First-principles data

At the PBEsol on r2SCAN geometries level, Cr on Rh's site in RhSi [Pnma] (rich limits set by the pure elements or spontaneous vacancies, ignoring other compounds) (remark: not checked against measurements) shows a dissolution energy of Cr from bulk Cr (Rh-rich) of 1.75 eV and a dissolution energy of Cr from bulk Cr (Si-rich) of -0.03 eV.

At the PBEsol on r2SCAN geometries level, amorphous Ti38B25N37 with one added B atom (relaxed from the largest voids, mean over sites) (remark: not checked against measurements; a learned potential made the glass) shows a solution energy relative to bulk B of 0.13 eV.

According to PBEsol on rescaled r2SCAN geometries, Br trapped at a vacancy of Ru in Ru2Al3 [I4/mmm] (Br next to 4 Ru and 5 Al, one Al atom moved from its own site to a site of Ru, including the vacancy's formation, Br taken from HBr with release of H2, removed Ru referred to the pure element) (remark: not checked against measurements) has a dissolution energy neglecting zero-point vibrations of 4.13 eV and an energy of dissolution (r2SCAN ZPVE included) of 4.14 eV.

At the PBEsol on r2SCAN geometries level, Re on Zr's site in ZrN [Fm-3m] (remark: not checked against measurements) shows a heat of solution of rhenium (references: bulk Re and bulk Zr) of 4.96 eV.

According to r²SCAN, an Ir_Al center in ScAl [Pm-3m, #221] (rich limits set by the pure elements or spontaneous vacancies, ignoring other compounds) (remark: not checked against measurements) has a dissolution energy of Ir from bulk Ir (Sc-rich) of -2.30 eV and a dissolution energy of Ir from bulk Ir (Al-rich) of -1.32 eV.

At the PBEsol on r2SCAN geometries level, a Mn_W center in W2C [P-31m, #162] (rich limits set by the pure elements or spontaneous vacancies, ignoring other compounds) (remark: not checked against measurements) shows a dissolution energy of Mn from bulk Mn (W-rich) of 0.20 eV and a dissolution energy of Mn from bulk Mn (C-rich) of 0.10 eV.

According to HSE06 on r2SCAN geometries, a single Y interstitial in H-free a-SiOC containing 9% C (charge +1, Fermi level at mid-gap, mean over cells' lowest sites) (remark: not checked against measurements; the glass is a bond-switching model) has a formation energy with μ_Y set to the energy of an isolated Y atom of -5.66 eV.

According to optB86b-vdW on r2SCAN geometries, Pt on Os's site in OsAl [Pm-3m] (remark: not checked against measurements) has a heat of solution of platinum (references: bulk Pt and bulk Os) of -1.59 eV.

At the DD-PBE0 on r2SCAN geometries level, an extra Ni atom in amorphous La2Si2O7 (charge 0, mean over cells' lowest sites) (remark: not checked against measurements; a learned potential made the glass) shows a formation energy with μ_Ni set to the energy of an isolated Ni atom of -1.52 eV.

At the RPBE on r2SCAN geometries level, an Os_W center in WC [P-6m2, #187] (rich limits set by the pure elements or spontaneous vacancies, ignoring other compounds) (remark: not checked against measurements) shows a dissolution energy of Os from bulk Os (W-rich) of 1.03 eV and a dissolution energy of Os from bulk Os (C-rich) of 0.62 eV.

At the RPBE on r2SCAN geometries level, an Y_Pt center in PtAl2 [Fm-3m, #225] (rich limits set by the pure elements or spontaneous vacancies, ignoring other compounds) (remark: not checked against measurements) shows a dissolution energy of Y from bulk Y (Pt-rich) of 3.29 eV and a dissolution energy of Y from bulk Y (Al-rich) of 0.65 eV.

At the PBEsol on r2SCAN geometries level, an additional titanium atom in an amorphous Si-rich SiN:H matrix with 13 atomic percent hydrogen (charge +1, Fermi level at mid-gap, mean over cells' lowest sites) (remark: not checked against measurements; the glass is a bond-switching model) shows a solution energy relative to bulk Ti of 0.69 eV and a formation energy with μ_Ti set to the energy of an isolated Ti atom of -5.13 eV.